r2SCAN predicts that the (11-23) surface of Ag3NdTe3 (space group R-3, No. 148) (remark: 4f levels left out) has an E_vac − E_VBM of 5.03 eV.

r2SCAN gives the (100) surface of Cu2SiSe2S (space group Cmc2_1, No. 36) an E_vac − E_VBM of 5.11 eV.

r2SCAN predicts that the (0001) surface of Ru2SrO6 (space group P-31m, No. 162) has an E_vac − E_VBM of 3.52 eV.

r²SCAN+rVV10 gives the (210) surface of orthorhombic RbClO4 an E_vac − E_VBM of 7.57 eV.